DFT results

Compound  Symmetry  Case  Functional  Remark  Result
otherwise Cl-terminated Si(001)-(2×1)  -  reaction B2H6(g) → BH3* + BH3(g) (dissociative adsorption) at the two atoms of one dimer (bare Si and bare Si), A = 2.36 nm² per surface cell  HSE06-D3(BJ)//r2SCAN+rVV10  r2SCAN+rVV10 missed its lab check on barriers; the saddle covers only part of the step  barrier height referenced to the adsorbed state 0.22 eV; apparent activation energy (TS relative to the separated reactants) -0.31 eV; overall energy barrier including desorption (largest rise from any state to a later one) 0.52 eV
CH<sub>3</sub>CHCH<sub>3</sub> adsorbed on the Si-terminated NiSi<sub>2</sub>(111) surface  -  -  RPBE//rev-vdW-DF2  the same calculation in rev-vdW-DF2 missed its lab check  E<sub>form</sub> using CH<sub>4</sub> gas and H<sub>2</sub> gas as references 1.93 eV
Si dangling bond (backed by two Si and one O) near the interface of SiO2 on Si(001) under 1.5% biaxial tension  -  0.8 Å from interface 2 on the Si side  TASK  one site in one model; shallow levels aren't counted  most stable defect charge state with the Fermi energy at the top of the silicon valence band 1 e; equilibrium charge state at E<sub>F</sub> = E<sub>C</sub> in Si 0.00 e
low-density amorphous structure of InGaZnO<sub>4</sub> at 5.24 grams per cubic centimetre  -  O atom (bonded to 1 In, 1 Ga and 1 Zn; to 2 In and 1 Ga without the defect; 2.85 Å from the defect) at interstitial H (charge -1; as a hydroxyl; nearest metals Zn at 2.6 Å, In at 2.7 Å, In at 2.7 Å, Ga at 3.0 Å and Ga at 3.3 Å)  HSE06 on r2SCAN geometries  such values missed their lab check; a learned potential made the glass; metals trap two of the electrons, and in HSE06 such forms are almost never as stable as charge +1; includes a lasting rearrangement of the glass; the sign means little, as η is near 1  NQCC C_Q for ¹⁷O 4.23 MHz
bare Mo(110)  -  MoCl5 adsorbed on a full inhibitor layer of pyridine (bound by pyridine → C5H4N* + ½ H2; 4.6 per nm²), less one molecule per cell,, 1.54 nm² cell  r2SCAN+rVV10  the adsorbed precursor is ionized, so this holds only at about one per cell  nearest-neighbour distance from the molecule's Cl to surface Mo 3.49 Å; height of the precursor's Mo relative to the undisturbed layer's topmost non-H atom 1.6 Å; net Bader charge of the adsorbed molecule -0.99 e
AlN  P6<sub>3</sub>mc  ordered alloy formed by replacing 1 out of every 8 N atoms with C, wurtzite structure, neutral Al8N7C cell of symmetry Cm, in tension along [0001], other stresses relaxed  DFT (r2SCAN)  the cell distorts with no load, and only one orientation of that was followed  transverse strain along [11-20] at 1% tensile strain -0.1 %; transverse strain along [11-20] at 2.5% tensile strain -0.3 %; transverse strain along [11-20] at 3.1% tensile strain -0.4 %
initially bare Si0.5Ge0.5(100), with buckled dimers (p(2×2)), after adsorbing 13.1 F per nm²  -  reaction 1/2 F2(g) → F(surface), surface area of 1.23 nm² per cell  RPBE//r2SCAN+rVV10  r2SCAN+rVV10 missed its lab check on metals; a rebuilt layer, which a real surface needn't reach; one random arrangement of the alloy  average ΔE of reaction over the coverage range from zero to the present coverage -3.92 eV; mean energy of reaction for raising the coverage from 9.8 per nm² to this value -3.52 eV
aqueous Ge(GeH<sub>3</sub>)(OH)<sub>2</sub>–H + F⁻ reaction (Ge–H scission, cluster model of germanium)  -  associative pathway, 3 additional explicit waters, etchant concentration 1 mol/L  r2SCAN-D4/SMD//B3LYP-D4  this method missed its lab check  ΔG<sub>RC</sub> relative to isolated reactants (T = 25 °C) 20.6 kJ/mol; ΔG of TS1 for Ge-F bond formation at 25 °C with respect to the separate reactants 45.1 kJ/mol; relative Gibbs energy of intermediate 1 (adduct, 25 °C, separated reactants = 0) 38.2 kJ/mol; Gibbs free energy of TS2 (Ge–H bond cleavage) relative to the separated reactants at 25 °C 118.1 kJ/mol; Gibbs free energy of the second intermediate (bond cleaved, new group on the central atom) relative to the separated reactants at 25 °C 116.3 kJ/mol; G<sub>rel</sub> of the 3rd TS (2 H transfers, T = 25 °C, separated reactants as reference) 122.4 kJ/mol